V5Co [P4/mmm, tetragonal] was studied in DFT-PBEsol, where its single-crystal elastic constant C33 equals 340.2 GPa, its single-crystal elastic constant C44 equals 45.04 GPa, its Poisson's ratio (Voigt–Reuss–Hill average) equals 0.383, its vL (polycrystal) equals 6.394 km s⁻¹, its aggregate shear-wave velocity VS equals 2.783 km s⁻¹ and its θD from the mean sound velocity equals 404.5 K.
Within vdW-DF3-opt1, Fe2SnGe [P4/mmm] is found to have a single-crystal elastic constant C33 of 302.0 GPa, a single-crystal elastic constant C44 of 34.27 GPa, a Poisson's ratio (Voigt–Reuss–Hill average) of 0.367, a vL (polycrystal) of 5.113 km s⁻¹, an aggregate shear-wave velocity VS of 2.345 km s⁻¹ and a θD from the mean sound velocity of 333.8 K.
Within DFT-PBEsol, YRu2Ga2C [P4/mmm, tetragonal] is found to have a single-crystal elastic constant C33 of 257.0 GPa, a single-crystal elastic constant C44 of 67.77 GPa, a direction-averaged Drude plasma frequency of 4.145 eV, an intraband plasma energy for polarisation parallel to the basal plane of 4.040 eV, a c-axis Drude plasma frequency of 4.349 eV and a directionally averaged resistivity–mean free path product of 12.67 10⁻¹⁶ Ω m².
LiHg2TlS4 [I-42m] was studied in DFT-PBEsol, where its single-crystal elastic constant C33 equals 58.26 GPa, its single-crystal elastic constant C44 equals 22.32 GPa, its Poisson's ratio (Voigt–Reuss–Hill average) equals 0.357, its vL (polycrystal) equals 3.189 km s⁻¹, its aggregate shear-wave velocity VS equals 1.505 km s⁻¹ and its θD from the mean sound velocity equals 174.0 K.